Q: What does WC give for the CuAuSb(0 1 0) surface (space group Pmm2) (14.7 Å film) (remark: doubtful: it includes the strain energy of another functional's geometry)?
A: The surface energy is 0.9 J m-2.

Task: estimate the PBE+D3(BJ) result for a sheet of InSbTe3 (space group R3m) (1 layer).
Answer: ΔH$_f$ -0.1 eV atom⁻¹

Task: estimate the SevenNet-0 (machine-learned potential) result for the CsSi(0 0 1) surface (space group Cmcm) (11.7 Å film).
Answer: surface energy 0.3 J m-2

Q: What does GGA-PBE give for the TiWC$_2$(10-10) surface (space group R-3m) (5.3 Å film)?
A: The workfunction is 4.4 eV.